Simulation summary

P replacing Si near the interface of SiO₂ on Si(001) (2.7 Å into the Si from interface 1) was studied in HISS (remark: one site in one model; one charge is only metastable; includes a wider rearrangement of the stack; the same calculation in HSE06 missed its lab check), where its defect level (0/-1) above EV of silicon equals 1.55 eV.
Within DFT (r2SCAN), a Si dangling bond (backed by two N and one O) with the Si replaced by As, near the Si₂N₂O/Si(001) interface (3.4 Å into the amorphous Si2N2O from interface 2) (remark: one site in one model; one charge is only metastable; the same calculation in HSE06 missed its lab check) is found to have a defect level (0/-1) above EV of silicon of 1.76 eV.
Within HISS, an O vacancy near the interface of Hf₀.₅Zr₀.₅O₂/SiO₂ on the Si(001) substrate (0.2 Å into the Si from interface 4, the lower (001) face of Si against SiO2, at a site bonded to 2 Si) (remark: one site in one model; one charge is only metastable; the same calculation in HSE06 missed its lab check) is found to have a defect level (0/-1) above EV of silicon of 2.96 eV, a defect level (0/-2) above EV of silicon of 2.32 eV and a defect level (-1/-2) above EV of silicon of 1.68 eV.